Simulation summary

compound & case & method & remark & ΔE$_{B}$(Ga 2p) with respect to the pristine-film Ga average [eV] \\
\hline
amorphous InGaZnO4 of low density (4.75 g/cm³) & Ga atom (neighbours O at 1.81, 1.82 and 1.92 Å; H at 1.65 Å; nearest metal In at 3.14 Å; 1.65 Å from the defect) at an O vacancy holding one H (charge +1; as H on metal; the missing O was bonded to 2 In and 1 Ga; nearest metals Ga at 1.7 Å, In at 2.0 Å, In at 2.4 Å, Ga at 3.3 Å and Zn at 3.8 Å) & r²SCAN ΔSCF & not checked against measurements; a learned potential made the glass; without the cell's charged background, about 0.2 eV higher per unit of positive charge & 0.44 \\